Simulation summary

At the PBEsol level, Pb2SnSSe2 (space group P-3m1) shows a calculated band gap of 0.00 eV.
According to vdW-DF2, Li3CrO8 (space group I-42m) has a calculated band gap of 1.11 eV.
At the HSE06 level, C4Si (space group R3m) (uniaxial [0001] strain of +2.4%) shows a calculated band gap of 2.08 eV.
According to HSE06+D3, C16H10HgN4S4 (space group C2) (at 1 GPa) has a calculated band gap of 3.43 eV.
At the HSE06 level, Si6CSn4Ge (space group P1) (-1.5% biaxial strain in (010), no Poisson relaxation) shows a calculated band gap of 0.34 eV.
At the r2SCAN level, SrCaMgPAs (space group Cmc2_1) (+3.6% biaxial strain in (100), no Poisson relaxation) shows a calculated band gap of 1.65 eV.
At the r2SCAN level, Ba3LaAg4 (space group P4/mmm) shows a calculated band gap of 0.00 eV.
At the MS-PBEl level, TiVN2 (space group R-3m) shows a calculated band gap of 0.00 eV.
At the HSE06 level, Y3O (space group P6_322) shows a calculated band gap of 0.00 eV.
At the HSE12s level, TaRhAu (space group I4mm) shows a calculated band gap of 0.00 eV.
According to rSCAN, Ca4AgGeN2 (space group Amm2) has a calculated band gap of 0.00 eV.
According to r2SCAN, BaCaCd4As4 (space group Cmmm) (remark: doubtful: the gap is so narrow that the bands may be crossed or inverted) has a calculated band gap of 0.13 eV.
According to HSE06, NbS (space group P-6m2) (ε_biax = -2% in the (10-10) plane) has a calculated band gap of 0.00 eV.
According to HLE16, zircon-type LuVO4 (space group I4_1/amd) (uniaxial [110] strain of +0.5%) has a calculated band gap of 2.85 eV. Experiment gives unstrained LuVO4 (I41/amd) a band gap of 3.8 eV (single crystal).
At the PBEsol level, Hg5ZnSTe5 (space group P3m1) (with the lattice vectors of Cd5ZnSTe5) shows a calculated band gap of 0.00 eV.
At the PBEsol level, Ca3GeSe4 (space group P4/mmm) shows a calculated band gap of 0.88 eV.
According to LDA, CaMgTi4O10 (space group Amm2) (uniaxial [001] strain of +0.5%) has a calculated band gap of 2.77 eV.
At the PBEsol+SOC level, B1 InP (uniaxial [110] strain of +2.4%) shows a calculated band gap of 0.00 eV. Experiment gives unstrained InP (sphalerite, F-43m) a band gap of 1.35 eV (at Γ).
At the r2SCAN level, Nb5In11 (space group P4mm) shows a calculated band gap of 0.00 eV.
According to HSE06, AgAlTiSe4 (space group I-4) has a calculated band gap of 2.02 eV.
At the HSE06 level, WB4 (space group Immm) (applied [100]–[010] shear of +1.12%) shows a calculated band gap of 0.00 eV.
At the HSE06 level, La2YBiTe2 (space group Imm2) shows a calculated band gap of 0.00 eV.
According to HSE06, Sn2MoSe2Te4 (space group P3m1) has a calculated band gap of 0.00 eV.
According to AM05, NbRhCo4 (space group F-43m) (noncollinear tetrahedral spin configuration) has a calculated band gap of 0.00 eV.
According to MS1, CGa4Cl6O (space group R3m) has a calculated band gap of 3.04 eV.
According to B3LYP, Sn2HfO4 (space group P42/mbc) has a calculated band gap of 3.44 eV.
At the SCAN+rVV10 level, Pb6SSeTe4 (space group Cm) (ε_biax = -2% in the (100) plane) shows a calculated band gap of 0.62 eV.
According to HSEsol+SOC, La2GaO2 (space group I4/mmm) has a calculated band gap of 0.00 eV.
According to PBEsol, Ag2Al (space group Cmmm) (uniaxial [010] strain of -0.5%) has a calculated band gap of 0.00 eV.
At the HSE06+D3 level, LuHBrI (space group P-3m1) (P-3m1 order with 15% unlike pairs) shows a calculated band gap of 3.89 eV.
At the HISS level, InB2N3 (space group P63/m) shows a calculated band gap of 3.74 eV.
According to HSE06, GdVO4 (space group I41/amd) (+1.5% biaxial strain in the (100) plane) has a calculated band gap of 4.39 eV.